Simulation summary

| Compound | Symmetry | System | Functional | Remark | Result | expt. |
|---|---|---|---|---|---|---|
| rock-salt lead monoselenide | - | - | DFT-PBE | without LO-TO splitting | highest phonon wavenumber at q = 0 (without LO–TO splitting) 38 1/cm | zone-centre TO phonon 44 cm⁻¹ (300 K) |
| aluminium antimonide | - | - | DFT-PBE | - | Hill shear modulus 28.76 GPa; Hill Young's modulus E_H 72.27 GPa; single-crystal elastic constant C11 76.50 GPa; single-crystal elastic constant C12 35.93 GPa; single-crystal elastic constant C44 36.34 GPa | shear modulus 31.1 GPa (zincblende, isotropic polycrystal average), Young's modulus 79.4 GPa (zincblende, isotropic polycrystal average), C11 87.69 GPa (single crystal, 298 K), C12 44.27 GPa (single crystal, 300 K), C44 41.6 GPa (cubic ZnS structure) |
| Y2Sc5N7 | R-3m, no. 166 | -2.25% biaxial strain in the (0001) plane, other dimensions held | DFT-r2SCAN | - | calculated direct band gap 1.017 eV | - |
| WSiC2 | P3m1, no. 156 | +0.75% biaxial strain in the (0001) plane | MACE-MPA-0 (machine-learned potential) | - | strain-induced change in total energy 1.506 meV/atom; average in-plane normal stress (+ tensile, − compressive) 2.743 GPa | - |
| FeB-type TiSi | Pnma | +2% biaxial strain in the (001) plane | DFT-r2SCAN | - | density of states within about 0.2 eV of the Fermi energy 0.271 states/eV per atom | - |
| NaLiB2O4 | I-4, no. 82 | -2.4% uniaxial strain along [110] | PBE+D3(BJ) | - | mean atomic volume 7.9 Å³ per atom | - |
| GaAl4P5 | I-4m2, no. 119 | +1% biaxial strain in the (001) plane | PET-MAD-S 1.6 (machine-learned potential) | - | strain-induced change in total energy 1.559 meV/atom; average in-plane normal stress (+ tensile, − compressive) 1.206 GPa | - |
| Li2Bi | Fd-3m, no. 227 | on the lattice of Au2Bi | DFT-PBE | - | ⟨d_NN⟩ 3.021 angstrom; average of the 6 shortest interatomic distances from the Li site 2.857 angstrom | - |